Simulation summary

Task: estimate the r2SCAN+rVV10 result for Nb2K3AsSe11 (space group Cc).
Answer: volumetric mass density 4.41 g/cc, energy above the lowest-energy combination of other phases -8 meV atom⁻¹ and cohesive energy Ec 3.74 eV per atom

Q: What does r²SCAN give for VTiLaO6 (space group Pna21)?
A: The net spin moment is 0.00 μB per atom.

Q: What does r²SCAN give for Cd2GeSe4 (space group I-4)?
A: The r2SCAN electronic dielectric constant is 7.09.

Q: What does r²SCAN give for La(CN2)F (space group Cmcm)?
A: The volumetric mass density is 4.95 g/cc, the energy above the lowest-energy combination of other phases is -18 meV atom⁻¹ and the cohesive energy Ec is 6.30 eV per atom.

Task: estimate the r2SCAN+rVV10 result for SrSnSe2 (space group Pmn21).
Answer: net spin moment 0.00 μB per atom

Task: estimate the r2SCAN+rVV10 result for Hg3Ta2SO4F10 (space group Fdd2).
Answer: mean atomic volume 15.6 Å³/atom

Q: What does r²SCAN give for AcYFr2S4 (space group P-3m1) (remark: without LO-TO splitting)?
A: The highest-frequency Γ mode without LO–TO splitting is 275 1/cm.

Task: estimate the rev-vdW-DF2 result for IBr2Cl (space group P21/m).
Answer: mean atomic volume 32.4 Å³/atom

Q: What does AMSET without the carriers' screening of phonons (r2SCAN's bands fitted to HSE06's, without spin-orbit coupling) give for ordered Sn0.5Ge0.5Te (space group R3m) (temperature: 600, bands: hse06, carriers: holes, doping: 19)?
A: The POP share of the total hole scattering rate at 600 K (pure crystal) is 74 %, the inverse hole lifetime due to polar phonons in the impurity-free crystal at 600 K is 44.8 per ps, the σ (p = 10¹⁹ cm⁻³, 600 K, AMSET) is 210 S/cm and the AMSET thermopower at 600 K for 10¹⁹ cm⁻³ hole doping is 322 μV/K.

Q: What does HSE give for Ti2LiNa3O6 (space group P3112)?
A: The static dielectric constant is 27.3.

Task: estimate the r2SCAN+rVV10 result for RuY3I3 (space group P21/m).
Answer: charge-current spin polarization Pj (majority spin positive) 0.0 %, Fermi velocity (RMS average) 1.82 10⁵ m/s, ħω_p (minimum over directions) 0.38 eV, ρλ 140.3 10⁻¹⁶ Ω m², ρ × λ (best axis) 62.3 10⁻¹⁶ Ω m² and ρλ along the worst axis 451.4 10⁻¹⁶ Ω m²

Q: What does Boltzmann equation in r2SCAN+rVV10 give for NdOBr (space group R-3m) (temperature: 300)?
A: The orientation-averaged phonon thermal conductivity at room temperature from r²SCAN Boltzmann transport calculations is 10.49 W/(m K), the κ_lat along the lowest-conductivity axis (T = 300 K, BTE, r²SCAN) is 1.29 W/(m K), the lattice thermal conductivity anisotropy κ_max/κ_min at room temperature (dispersion-corrected r2SCAN) is 11.7, the mode-averaged phonon linewidth normalized by frequency at room temperature in r2SCAN with van der Waals corrections is 1.1 % and the relative coherence contribution to the lattice thermal conductivity at room temperature (BTE, r2SCAN) is 1 %.